{"formula": "rock-salt scandium mononitride", "xc": "r2SCAN meta-GGA", "lattice thermal conductivity along a at 300 K by the Boltzmann equation in r2SCAN [W/(m K)]": 39.35, "lattice thermal conductivity along b at 300 K by the Boltzmann equation in r2SCAN [W/(m K)]": 39.35, "lattice thermal conductivity along c at 300 K by the Boltzmann equation in r2SCAN [W/(m K)]": 39.35, "free path beyond which half of the heat is carried at 300 K by the Boltzmann equation in r2SCAN [nm]": 46.0, "mean lattice thermal conductivity with one isotope of each element at 300 K by the Boltzmann equation in r2SCAN [W/(m K)]": 39.36, "share of the heat-carrying phonons' scattering that is by four-phonon collisions at 300 K by the Boltzmann equation in r2SCAN [%]": 5.3, "observed": "thermal conductivity = 27.9 W/(m K) (cubic)"}
{"formula": "strontium nickel germanide SrNi₂Ge", "sg": "R-3m", "case": "(0001)-oriented surface, without spin polarization", "xc": "r2SCAN meta-GGA", "work function [eV]": 2.4}